{"compound": "Fm-3m Pt(110) on Fm-3m Mg2Si(111)", "method": "r²SCAN+rVV10 with HSE06 band edges", "remark": "this method failed a lab check: a barrier's change between two metals on one substrate", "electron barrier [eV]": 0.23, "hole barrier [eV]": 0.31}
{"compound": "Pm-3m Ti3InN(100) on Pm-3m TiTc(100)", "method": "r²SCAN+rVV10", "work of separation [J/m²]": 6.38, "shortest distance across [Å]": 2.01, "contact potential [eV]": -0.37}